Calculated properties

At the HISS level, a Cs2Se(010) slab (Fdd2) (slab thickness = 9.6 Å) shows an electron affinity (EA) of 0.71 eV.

At the AM05 level, a neutral scandium antisite on the palladium site (ScPd) (10-fold site) in SnPdSc (P-62c) (supercell size: 36 atoms) shows a density of states within about 0.4 eV of the Fermi energy of 0.525 states/eV per atom.

According to HSE06, a V2ScB6(10-10) slab (P6/mmm) (slab thickness = 4.5 Å) (remark: doubtful: it includes the strain energy of another functional's geometry) has a surface energy per unit area of 4.36 J/m².

According to r2SCAN, ZnSc3O (Pm-3m) has a Voigt-Reuss-Hill Poisson ratio ν_VRH of 0.194, a polycrystalline longitudinal sound velocity of 7.092 km s⁻¹, a transverse sound velocity v_t of the polycrystalline aggregate of 4.369 km s⁻¹ and a θ_D from the mean sound velocity of 564.6 K.

At the r2SCAN level, a Ti3MgO6(11-20) slab (R-3) (slab thickness = 10.3 Å) shows an electron affinity (EA) of 3.82 eV.

According to r2SCAN, PdAuAl4 (P4/mmm) has a formation enthalpy of -0.57 eV atom⁻¹.

According to SevenNet-0 (machine-learned potential), the (11-20) surface of Hf3TiP4 (P3m1) (3.6 Å film) has a surface energy per unit area of 1.50 J/m².

According to HSE12, a M-type TaTbO4(010) slab (slab thickness = 5.5 Å) has a total magnetic moment per atom of 1.00 μB/atom.

According to HSE06+D3(BJ), a neutral sulfur antisite on the titanium site (STi) (site 2 of 2) in ordered Zr0.2Ti0.8S2 (P-3m1) (supercell size: 45 atoms) has a computed largest energy gap near the Fermi level of 0.751 eV and a computed HOMO-LUMO gap of 0.751 eV.

At the PBEsol level, O substituting for N (site 1 of 4) in GaAl4BN6 (P3) (1 in 18) shows a substitutional energy of -0.18 eV.

At the r2SCAN level, a GaCuPt2(100) slab (I4/mmm) (slab thickness = 6.0 Å) shows a density of states within about 0.2 eV of the Fermi energy of 0.366 states/eV per atom.

At the PBEsol level, a Cu2Ni3Ru2(11-20) slab (R3m) (slab thickness = 6.4 Å) shows a surface energy per unit area of 2.49 J/m².